DFT results

[harmonic transition-state theory on optB88-vdW//rev-vdW-DF2] dissociation of adsorbed H₂ into 2 adsorbed H on Si-terminated tetragonal WSi₂(112) precovered with O at 12.1 atoms/nm², 1.24 nm² cell (remark: the same calculation in rev-vdW-DF2 missed its lab check on clean surfaces' barriers; the surface itself rearranges; the barrier may be too high, as the path starts above the reactants' lowest state; the layer rearranges into a higher form than its reference, and a lower one may exist; may include a further rebuilding of the surface): log10 of the forward rate constant in s⁻¹ (200 °C) = 0.6, log10 of the forward rate constant in s⁻¹ (300 °C) = 2.3, log10 of the forward rate constant in s⁻¹ (400 °C) = 3.4
[r2SCAN+rVV10] Si(110) surface with each topmost Si atom bonded to one H atom, etch step (*Si)(*SiH)SiH2 + H(g) → (*Si)SiH3 + *SiH• (H• breaking the Si-Si chain bond; once the site has reacted with 1 H2), 1.25 nm² cell: zero-point correction to the reaction energy (from the separated reactants to the product) = 0.18 eV